{"compound": "InGaZnO4 (amorphous)", "system": "Zn atom (bonded to 4 O at 1.99 to 2.03 Å), defect-free, quenched sample 7", "method": "r2SCAN with semicore states", "remark": "such values missed their lab check; a learned potential made the glass", "quadrupole coupling C_Q of ⁶⁷Zn [MHz]": -14.0}
{"compound": "4H-silicon carbide", "space_group": "P63mc, No. 186", "system": "C–Mg complex (C_i–Mg_Si), 4H polytype, charge 0, C1 symmetry, local vibrational mode: the highest of 2, mainly a stretch of C-C", "method": "r²SCAN", "remark": "the structure may be metastable in r2SCAN", "share of the mode's kinetic energy (on a C 1.24 Å from the defect's C)": 0.55, "share of the mode's kinetic energy (on the defect's C)": 0.44, "angle of the motion from the c axis (for the defect's C) [degrees]": 58}
{"compound": "(10-10) surface of fluorinated wurtzite-type ZnO, 11.9 F atoms/nm²", "system": "reaction Zn* + 2 F* + HCl(g) → Zn vacancy + ZnFCl(g) + HF(g) at a top Zn atom (originally bonded to 4 F and 1 O), 1.34 nm² cell", "method": "HSE06-D3(BJ)//r2SCAN+rVV10", "remark": "r2SCAN+rVV10 missed its lab check on which materials etch; the surface is metastable, as it has a lower form", "overall reaction energy per atom removed [eV]": 1.86}
{"compound": "wurtzite ZnO with Li on 16.7% of the cation sites and Sc on 16.7% of the cation sites", "system": "stress-free, one quasi-random Zn32Li8Sc8O48 cell", "method": "PBEsol", "remark": "not checked against measurements", "lattice constant a [Å]": 3.297, "lattice constant c [Å]": 4.985}
{"compound": "abstraction MoF5(g) + CH3(g) → MoF4(g) + CH3F(g)", "method": "CCSD(T)//ωB97X-D3(BJ)", "remark": "the same calculation in ωB97M-V missed its lab check on activation energies; a large T1 diagnostic; its basis overbinds saddles with such heavy atoms, so the barrier is probably too low", "activation enthalpy at 298 K (from separated reactants, triplet path) [kJ/mol]": 60.2}
{"compound": "Ti-doped tetragonal Hf0.5Zr0.5O2 (P42/nmc) with 6.25% of the cation sites substituted", "system": "clamped to the polar phase's (111) plane at -1% biaxial strain, in its own lowest orientation, one quasi-random Hf15Zr15Ti2O64 cell", "method": "PBEsol", "remark": "the same calculation in r2SCAN+rVV10 missed its lab check; the tetragonal cell is distorted, and is tetragonal only on average", "energy relative to the polar Pca21 film [meV per formula unit]": 26.9}
{"compound": "indium(III) arsenide", "space_group": "P63mc, No. 186", "system": "glide on (11-22) with slip vector 1/3[-1-123], between atomic planes 1.38 Å apart", "method": "r²SCAN", "slip vector length [Å]": 8.293}
{"compound": "F⁻-mediated splitting of Sn(OH)3-OSn(OH)3 (SnO2 model cluster) at its Sn–O bond under aqueous conditions", "system": "1 further explicit water, etchant at 1 mol/L, a path on which the metal first binds the new group", "method": "PBE0-D3(BJ)/SMD//B3LYP-D4", "remark": "this method missed its lab check; the change with temperature is unreliable; the metal has fewer neighbors than in many solids, so may react far more easily than its film; the metal may hold too few waters; with so few waters the separated reactants lie too high, so the etchant seems too reactive; ωB97M-V's barriers on metals are below measured ones; forms with a further bridge, which can be much lower, were left out", "log10 of the Eyring rate per bond in s⁻¹ (80 °C, 1 mol/L of etchant)": 3.6}
{"compound": "layered hexagonal (held flat) AlN with La on 16.7% of the cation sites", "system": "clamped to the wurtzite phase's (0001) plane at +2% biaxial strain, one quasi-random Al40La8N48 cell", "method": "HSE06 on r2SCAN+rVV10 geometries", "remark": "this method missed its lab check", "computed band gap (counting any defect levels) [eV]": 3.2}
{"compound": "wurtzite InN", "space_group": "P63mc", "system": "interstitial Al, with the pure elements as reservoirs", "method": "r2SCAN with HSE06 band edges", "remark": "an unsure finite-size correction; a lower state may be missing; not checked against measurements", "formation energy with Fermi level in mid gap [eV]": -1.41, "most stable charge with Fermi level in mid gap [e]": 3}
{"compound": "amorphous multicomponent oxide with In, Ga and Zn cations in a mole ratio of 1:3:2", "system": "O atom (bonded to 3 Ga; 3.39 Å from the defect) at interstitial H (charge -1; as a hydroxyl; nearest metals Zn at 2.2 Å, Ga at 2.5 Å, Ga at 2.7 Å, In at 2.8 Å and Ga at 3.0 Å)", "method": "HSE06 on r2SCAN geometries", "remark": "such values missed their lab check; a learned potential made the glass; it may ionize in a larger cell; metals trap two of the electrons, and in HSE06 such forms are almost never as stable as charge +1; includes a lasting rearrangement of the glass", "quadrupole coupling C_Q of ¹⁷O [MHz]": 6.15}
{"compound": "polar orthorhombic (Pca21) HfO2 with Al on 6.25% of the cation sites and Ta on 6.25% of the cation sites", "system": "(001) film at 0% biaxial strain, one quasi-random Hf28Al2Ta2O64 cell, single domain, axis 1 the long one and 3 along the polarization as counted from fluorite", "method": "r²SCAN", "remark": "not checked against measurements", "elastic constant C11 [GPa]": 307, "elastic constant C22 [GPa]": 399, "elastic constant C33 [GPa]": 405, "elastic constant C23 [GPa]": 131, "elastic constant C13 [GPa]": 85, "elastic constant C12 [GPa]": 114}
{"compound": "Ru(0001) (A3)/Ir(111) (A1) heterojunction", "system": "listed from the bottom up, strained by up to 0.3%, each crystal's close-packed rows turned from the last one's by 22°", "method": "r²SCAN", "remark": "an idealized interface", "net Bader charge per area of the lower Ru [e/nm²]": 2.0, "net Bader charge per area of the upper Ir [e/nm²]": -2.0}
{"compound": "OH-covered wurtzite CoO(0001) (5.7 bridging OH/nm²) as a model for the native oxide on Co", "system": "reaction Ru(EtCp)2 → C14H17Ru* + H* (by C-H scission, and then H2O leaves to the gas; Ru(EtCp)2 = bis(ethylcyclopentadienyl)ruthenium) at a full inhibitor layer of acetic acid (bound by AcOH + OH* → C2H3O2* + H2O; 5.7 per nm²), less one molecule per cell,, 1.40 nm² cell, gas at 10 Pa", "method": "transition-state theory on rev-vdW-DF2//r2SCAN+rVV10", "remark": "not checked against measurements; this method nearly closes the oxide's gap; with estimated vibrations", "Arrhenius activation energy of the reaction from the adsorbed state (250 °C) [eV]": 1.52, "log10 of the rate constant of the reaction from the adsorbed state in s⁻¹ (250 °C)": -2.0, "log10 of the reverse rate constant in s⁻¹ (250 °C)": 12.1, "Arrhenius activation energy of desorption of the gaseous product (250 °C) [eV]": 1.03, "log10 of the rate constant of desorption of the gaseous product in s⁻¹ (250 °C)": 7.3, "log10 of the reaction probability per collision (250 °C)": -19.9}
{"compound": "gas-phase ion-pair formation e⁻ + AlH2Et → AlH2⁻ + C2H5⁺ + e⁻", "method": "PBE0-D3(BJ)//ωB97X-D3(BJ)", "remark": "not checked against measurements", "thermochemical threshold energy at 0 K [eV]": 10.24}
{"compound": "SiMe3F adsorbed on Ru(0001), with a quarter layer of O in hcp hollows (2×2)", "system": "coverage 0.99 per nm², intact", "method": "vdW-DF2", "shortest bond from adsorbate F to surface Ru [Å]": 2.41}